MACE-MPA-0 (machine-learned potential) gives monoclinic MgZnSi2O6 (space group C2/c) (remark: doubtful: the cell and its end members may not have kept one structure) an excess enthalpy over a mechanical mixture of C2/c MgSiO3 and C2/c ZnSiO3 of -7.561 meV atom⁻¹.